Simulation summary

Calculations on monoclinic SrH4O2BrCl (#8) with vdW-DF-C09 yield a frequency of the highest optical mode at Γ in the computed cell of 3351 cm-1.

Calculations on monoclinic AlInGaBAs4 (#6) with HSE yield a frequency of the highest optical mode at Γ in the computed cell of 583.5 cm-1 and an energy of mixing ΔE_mix (reference states: In2GaBAs4 and Al2GaBAs4, both in space group Pmm2) of 3.887 meV per atom.

With GGA-PBEsol, we obtain for Mg3CdS4 (P-43m) a frequency of the highest optical mode at Γ in the computed cell of 340.3 cm-1 and an energy of mixing ΔE_mix (reference states: MgS and CdS, both in space group F-43m) of -0.716 meV per atom.

Calculations on cubic AgIn2AlF6 (#225) with AM05 yield a frequency of the highest optical mode at Γ in the computed cell of 543.6 cm-1.

With GGA-PBEsol, we obtain for SnPb3SSe2Te (Pmm2) a frequency of the highest optical mode at Γ in the computed cell of 175.7 cm-1.

Calculations on cubic ordered Zn0.75Cd0.25S (#221) with HSE yield a frequency of the highest optical mode at Γ in the computed cell of 305.4 cm-1.

With HSE, we obtain for orthorhombic HgZn3SeS3 (#25) a frequency of the highest optical mode at Γ in the computed cell of 319.9 cm-1.

With HSE, we obtain for SnZrI6 (R-3) a frequency of the highest optical mode at Γ in the computed cell of 161.3 cm-1.